Simulation summary

r²SCAN gives CaCu3Cr4O12 (space group Im-3) a calculated band gap on the k-point mesh, which may exceed the true gap (0 if below 0.1 eV) of 0.00 eV.
PBE+U gives CrSeO5 (space group P4/n) a calculated band gap on the k-point mesh, which may exceed the true gap (0 if below 0.1 eV) of 0.00 eV.